First-principles data

Formula & Symmetry & System & Functional & Result \\
\hline
lithium zinc arsenide (LiZnAs) & P63mc, no. 186 & gap: HSE06, wavelength: 1550, thickness: 500 & DFT-r2SCAN & calculated Kane energy parameter of the lowest vertical band-to-band transition 6.32 eV \\
SrHgTeS & Cmc21, no. 36 & - & DFT-r2SCAN & calculated Kane energy parameter of the lowest vertical band-to-band transition 2.74 eV; calculated blueshift of the optical absorption onset from the electronic band gap 0.03 eV \\
Tl2PtBr4 & I4/mmm, no. 139 & gap: HSE06, wavelength: 589, thickness: 500 & DFT-r2SCAN & calculated Kane energy parameter of the lowest vertical band-to-band transition 0.00 eV \\
SnSb2Br2 & R-3m & - & DFT-r2SCAN & calculated Kane energy parameter of the lowest vertical band-to-band transition 0.98 eV; calculated blueshift of the optical absorption onset from the electronic band gap 0.60 eV \\
Ba2OI2 & Ibam, no. 72 & - & r2SCAN+rVV10 & calculated Kane energy parameter of the lowest vertical band-to-band transition 0.00 eV \\
Ga2TeSe2 & Cc, no. 9 & - & r2SCAN+rVV10 & calculated Kane energy parameter of the lowest vertical band-to-band transition 2.42 eV; calculated blueshift of the optical absorption onset from the electronic band gap 0.18 eV \\
dipotassium oxide (K2O) & P42/mnm, no. 136 & - & DFT-r2SCAN & calculated Kane energy parameter of the lowest vertical band-to-band transition 0.00 eV \\
CsNi2Te3 & P-3m1, no. 164 & - & r2SCAN+rVV10 & calculated Kane energy parameter of the lowest vertical band-to-band transition 0.42 eV; calculated blueshift of the optical absorption onset from the electronic band gap 0.20 eV \\
InGa3SeS3 & P3m1, no. 156 & - & DFT-r2SCAN & calculated Kane energy parameter of the lowest vertical band-to-band transition 2.40 eV; calculated blueshift of the optical absorption onset from the electronic band gap 0.46 eV \\
Si2(CN2)N2 & Aea2, no. 41 & - & r2SCAN+rVV10 & calculated Kane energy parameter of the lowest vertical band-to-band transition 0.00 eV \\
KCuH3 & I4/mmm, no. 139 & - & DFT-r2SCAN & calculated Kane energy parameter of the lowest vertical band-to-band transition 2.90 eV \\
beta-tetraphosphorus pentasulfide & - & gap: HSE06, wavelength: 589, thickness: 500 & DFT-r2SCAN & calculated Kane energy parameter of the lowest vertical band-to-band transition 0.17 eV \\
vacancy-ordered double perovskite rubidium hexabromostannate & Fm-3m, no. 225 & - & DFT-r2SCAN & calculated Kane energy parameter of the lowest vertical band-to-band transition 0.00 eV \\
AsSeI & P21/c, no. 14 & - & r2SCAN+rVV10 & calculated Kane energy parameter of the lowest vertical band-to-band transition 0.56 eV; calculated blueshift of the optical absorption onset from the electronic band gap 0.11 eV \\
LaAgCdP2 & P3m1, no. 156 & gap: HSE06, wavelength: 589, thickness: 500 & r2SCAN+rVV10 & calculated Kane energy parameter of the lowest vertical band-to-band transition 1.80 eV \\
K2Na2BeP2 & R-3m, no. 166 & gap: HSE06, wavelength: 589, thickness: 500 & DFT-r2SCAN & calculated Kane energy parameter of the lowest vertical band-to-band transition 0.00 eV \\
AgNbMoO6 & P21, no. 4 & gap: G0W0, wavelength: 589, thickness: 500 & DFT-r2SCAN & calculated Kane energy parameter of the lowest vertical band-to-band transition 0.11 eV \\
rhombohedral K2Sn2O3 & - & gap: HSE06, wavelength: 589, thickness: 500 & r2SCAN+rVV10 & calculated Kane energy parameter of the lowest vertical band-to-band transition 5.31 eV \\
GaAl2AsS3 & Cm, no. 8 & - & r2SCAN+rVV10 & calculated Kane energy parameter of the lowest vertical band-to-band transition 0.00 eV \\
KNb2ReSe6 & P-6, no. 174 & - & r2SCAN+rVV10 & calculated Kane energy parameter of the lowest vertical band-to-band transition 2.39 eV; calculated blueshift of the optical absorption onset from the electronic band gap 0.00 eV \\
KAuPo & Pmma, no. 51 & gap: HSE06, wavelength: 589, thickness: 500 & DFT-PBEsol & calculated Kane energy parameter of the lowest vertical band-to-band transition 0.00 eV \\
2H-SnS2 & P-3m1 & - & r2SCAN+rVV10 & calculated Kane energy parameter of the lowest vertical band-to-band transition 0.19 eV; calculated blueshift of the optical absorption onset from the electronic band gap 0.51 eV \\
NaNbTe2 & R3m, no. 160 & - & r2SCAN+rVV10 & calculated Kane energy parameter of the lowest vertical band-to-band transition 1.85 eV \\
tetragonal CsAuCl3 perovskite & - & gap: HSE06, wavelength: 589, thickness: 30 & DFT-r2SCAN & calculated Kane energy parameter of the lowest vertical band-to-band transition 2.83 eV \\